Calculated properties

Compound; Space group; Case; Functional; Remark; Calculated direct gap E_g,dir [eV]
Sb₄STe₅; Cm; -; DFT (LDA); doubtful: the gap is so narrow that the bands may be crossed or inverted; 0.108
MgCd₂SSe₂(100) surface; Cmc2₁; thickness t = 18.9 Å; DFT-PBEsol; -; 1.726
KCaBiI₆; P312; -; DFT-HSE06; -; 3.716
BeCdSe₂(100) surface; Pna2₁; thickness t = 16.8 Å; DFT-HSE06; -; 2.873
RbAuC2; P4/mmm; -; DFT-HSE06; -; 3.191
RbBeCl₃(010) surface; Cmc2₁; thickness t = 6.9 Å; DFT-HSE06; -; 6.503
SnGe₈C(112̄0) surface; R3m; thickness t = 7.9 Å; DFT-HSE06; -; 0.225
K2PbSSe; P21/m; -; MVS; -; 1.959
BaMg₂Bi₂(101) surface; I4/mmm; thickness t = 17.6 Å; AM05; -; 0.702
In₂Ga₂AlSb₅(100) surface; I4̄m2; thickness t = 6.7 Å; DFT-HSE06; -; 0.778
InGaPAs(010) surface; Pmm2; thickness t = 10.2 Å; HISS; -; 1.790
InSb₃Se₆; P2₁/m; -; DFT-PBEsol; -; 0.408